Si at the C position (Si_C) (site 2 of 2) in Zr5C4N in C2/m, No. 12 (1 in 12) was studied in r²SCAN, where its density of states within about 0.4 eV of the Fermi energy equals 0.183 states/eV per atom. Within r²SCAN+SOC, a neutral Ag monovacancy (V_Ag) (site 2 of 3) in In2Ag3AuNi6 in P3m1, No. 156 (36-atom cell) is found to have a density of states within about 0.4 eV of the Fermi energy of 1.071 states/eV per atom. Na at the Cr position (Na_Cr) in rocksalt CrN (1 in 16) was studied in GGA-PBEsol (remark: not the ground state), where its density of states within about 0.4 eV of the Fermi energy equals 0.962 states/eV per atom, its spin polarization around the Fermi energy equals 49.23 % and its highest spin magnetic moment among all atomic sites equals 1.759 μ_B. Pd substituting for Co in SrLaCoH6 in F-43m (1 in 8) was studied in HISS, where its density of states within about 0.4 eV of the Fermi energy equals 0.037 states/eV per atom, its spin polarization around the Fermi energy equals 99.37 %, its net magnetic moment of the simulation cell (spin only) equals 13 μ_B and its highest spin magnetic moment among all atomic sites equals 1.671 μ_B. Zn at the Fe position (Zn_Fe) (next to 5 Co and 3 Fe) in Co3Fe5 in R-3m, No. 166 (1 in 20) was studied in GGA-PBEsol, where its density of states within about 0.4 eV of the Fermi energy equals 0.658 states/eV per atom, its spin polarization around the Fermi energy equals -22.43 %, its net magnetic moment of the simulation cell (spin only) equals 68.68 μ_B and its highest spin magnetic moment among all atomic sites equals 2.735 μ_B. S substituting for O in CeZnPO in R-3m (1 in 8) was studied in GGA-PBEsol, where its density of states within about 0.4 eV of the Fermi energy equals 1.607 states/eV per atom, its spin polarization around the Fermi energy equals 70.81 %, its net magnetic moment of the simulation cell (spin only) equals 7.978 μ_B and its highest spin magnetic moment among all atomic sites equals 0.797 μ_B. Sb at the Se position (Sb_Se) (site 2 of 4) in MoWTa2Se8 in P-6m2, No. 187 (1 in 32) was studied in r²SCAN+D3(BJ), where its density of states within about 0.4 eV of the Fermi energy equals 0.443 states/eV per atom. Within r²SCAN, Zn4Au4ScYSr2 in C2/m, No. 12 is found to have a density of states within about 0.4 eV of the Fermi energy of 0.645 states/eV per atom, a Hill shear modulus of 19.74 GPa, an isotropic Young's modulus in the Voigt–Reuss–Hill (VRH) scheme of 53.90 GPa, a maximum zone-centre vibrational frequency of the computational cell of 200.6 1/cm, an energy of mixing ΔE_mix (reference states: SrYAu2Zn2 and SrScAu2Zn2, both in space group P-3m1) of 6.915 meV per atom and a Poisson's ratio (Voigt–Reuss–Hill average) of 0.366.